HSE06 predicts that the (110) surface of RuCuAl2 (space group Fm-3m) (4.2 Å film) has a DOS within ~0.2 eV of E$_F$ of 0.338 states/eV per atom. AM05 gives Se substituting for Sb (Se$_{Sb}$) (site 2 of 2) in trigonal In$_3$AlAs$_2$Sb$_2$ (space group P3m1, trigonal) (1 in 8) (remark: doubtful: it includes the strain energy of another functional's geometry) a substitution energy of -0.51 eV. LDA predicts that monoclinic Sn$_3$Ge$_3$Si$_2$ (space group Pm, monoclinic) has a DOS within ~0.4 eV of E$_F$ of 0.083 states/eV per atom. HSE06 predicts that a neutral Sn vacancy (next to 5 S and 1 Se) in a sheet of Sn2PtS5Se (27-atom cell) has a calculated width of the largest electronic gap close to E$_F$ of 1.239 eV and a calculated E$_{LUMO}$ − E$_{HOMO}$ of 1.239 eV. r²SCAN gives Ba substituting for Sr (Ba$_{Sr}$) (site 2 of 2) in monoclinic Sr$_2$ZnAl$_3$ intermetallic (space group Cm, monoclinic) (1 in 8) a substitution energy of 0.19 eV. HSEsol predicts that VW3Cr4 (space group P4/mmm) has a calculated bandgap of 0.00 eV. r²SCAN+SOC gives a neutral H interstitial in La5CSe4 (space group I4) (40-atom cell, from the pure elements) (remark: doubtful: it includes the strain energy of another functional's geometry) a defect formation energy of -0.35 eV. HSE06 gives orthorhombic Ca$_3$S$_5$O (space group Imm2, orthorhombic) (remark: doubtful: the cell and its end members may not have kept one structure) a ΔH$_{mix}$ relative to CaO$_2$ (Immm) and CaS$_2$ (Immm) of -10.53 meV per atom. HSE06 gives monoclinic Sn$_3$Si$_2$GeN$_8$ (space group Cm, monoclinic) a mass density of 6.519 g cm⁻³, a mean distance to the closest neighbouring atom of 1.907 angstrom, a unit-cell parameter a of 10.33 angstrom, a b-axis lattice constant of 6.035 angstrom, a lattice constant c of 5.969 angstrom and a lattice angle β of the conventional cell of 125.2 degrees. r²SCAN+D3(BJ) predicts that vanadium substituting for Ta (site 2 of 2) in triclinic Ta$_2$W$_3$S$_8$Se$_2$ (space group P1, triclinic) (1 in 4) has a substitution energy of 0.72 eV. r²SCAN predicts that Sn substituting for In (Sn$_{In}$) (site 2 of 2) in tetragonal indium aluminum arsenide (In$_7$AlAs$_8$) (space group I-4m2, tetragonal) (1 in 14) (remark: doubtful) has a substitution energy of 1.17 eV. HSE06 gives Ge substituting for Ga (Ge$_{Ga}$) in a sheet of gallium aluminum selenide (GaAlSe$_3$) (1 in 6) (remark: doubtful) a valence band maximum below the vacuum level of 5.56 eV. PET-OMat-S (machine-learned potential) gives orthorhombic Rb$_2$GeClBr$_3$ (space group Immm, orthorhombic) a lowest Γ-point phonon frequency excluding acoustic modes (imaginary reported as negative) of -120.3 cm^-1. evGW0@r²SCAN predicts that gahnite (zinc aluminate) has a calculated width of the largest electronic gap close to E$_F$ of 7.180 eV and a calculated E$_{LUMO}$ − E$_{HOMO}$ of 7.180 eV. HSE06 gives the (100) surface plane of tetragonal titanium silicide (Ti$_2$Si) (space group I4/mcm, tetragonal) (9.1 Å film) (remark: doubtful: it includes the strain energy of another functional's geometry) a γ$_{surf}$ of 2.95 J/m^2. PBEsol predicts that trigonal Cr$_2$Mn intermetallic (space group P-3m1, trigonal) has a formation enthalpy of 0.03 eV/atom. HSE06 gives the (101) surface of Nb3IrPt2 (space group P4/mmm) (8.2 Å film) a calculated bandgap of 0.00 eV. r²SCAN+D3(BJ)+SOC gives tetragonal La6AlBi (space group #123) a DOS within ~0.4 eV of E$_F$ of 1.151 states/eV per atom. HSE06 gives In substituting for Ge (In$_{Ge}$) (site 1 of 3) in orthorhombic Ge$_3$Si$_3$C$_4$ (space group Imm2, orthorhombic) (1 in 15) a substitution energy of 0.49 eV. r²SCAN gives rhombohedral MgCo$_4$Ga$_3$ intermetallic (space group R-3m, rhombohedral) a DOS within ~0.4 eV of E$_F$ of 0.370 states/eV per atom. r²SCAN gives Au substituting for Ge (Au$_{Ge}$) in triclinic Sr$_2$GeAsSb (space group P-1, triclinic) (1 in 6) a substitution energy of -0.73 eV. r²SCAN+D3(BJ) predicts that Cl substituting for Se (Cl$_{Se}$) (next to 2 Ir and 1 Ni) in monoclinic iridium nickel selenide (IrNiSe$_4$) (space group C2/m, monoclinic) (1 in 24) has a substitution energy of -0.47 eV. PBEsol gives the (100) surface of Ga5Al7 (space group C2/m) (6.6 Å film) a γ$_{surf}$ of 0.77 J/m^2. AM05 predicts that Al substituting for Si (site 1 of 2) in keatite (SiO2) (space group P43212) (1 in 12) (remark: doubtful: it includes the strain energy of another functional's geometry) has a substitution energy of 2.21 eV. r²SCAN predicts that the neutral H interstitial (H$_{i}$) in tetragonal MgPd$_2$Ga intermetallic (space group P4/mmm, tetragonal) (32-atom cell, from the pure elements) has a defect formation energy of 0.67 eV. r²SCAN gives RbSmSe2 (space group R-3m) a DOS within ~0.2 eV of E$_F$ of 1.266 states/eV per atom, a mean magnitude of the group velocity on the Fermi surface of 0.454 10⁵ m/s, a spin polarization near E$_F$ of 99.44 % and a largest on-site spin moment of 5.065 μB. r²SCAN predicts that tetragonal barium gold indium silicide (BaAuIn$_2$Si) (space group I4mm, tetragonal) has an atomic volume of 25.2 Å³ per atom. HSE06 gives a neutral S-on-As antisite in La6As2SeS3 (space group C2/m) (36-atom cell, from the pure elements) (remark: doubtful: it includes the strain energy of another functional's geometry) a defect formation energy of -0.83 eV. PBEsol gives orthorhombic calcium chromium boride (CaCr$_2$B$_6$) (space group Immm, orthorhombic) a DOS within ~0.4 eV of E$_F$ of 0.427 states/eV per atom, a G$_H$ of 167.5 GPa, an isotropic Young's modulus in the Voigt–Reuss–Hill (VRH) scheme of 401.9 GPa, a ν$_{VRH}$ of 0.200, a speed of sound (longitudinal, polycrystalline) of 10.21 km/s and a transverse elastic wave velocity in the polycrystal of 6.255 km/s. WC gives NiAs-type baria a calculated width of the largest electronic gap close to E$_F$ of 2.354 eV and a calculated E$_{LUMO}$ − E$_{HOMO}$ of 2.354 eV. When BaO (cubic, Fm-3m) is measured, the band gap is 3.8 eV (300 K). SG4 predicts that a neutral vacancy on the Pd sublattice (V$_{Pd}$) (12-fold site) in tetragonal palladium silver selenide (Pd$_7$AgSe$_2$) (space group I4/mmm, tetragonal) (30-atom cell, from the pure elements) (remark: doubtful: it includes the strain energy of another functional's geometry) has a defect formation energy of 1.62 eV. PBEsol gives the (100) surface plane of tetragonal MnFeCoNi intermetallic (space group I-4m2, tetragonal) (6.9 Å film) (remark: doubtful) a DOS within ~0.2 eV of E$_F$ of 1.194 states/eV per atom, a spin polarization near E$_F$ of -34.90 % and a largest on-site spin moment of 3.476 μB.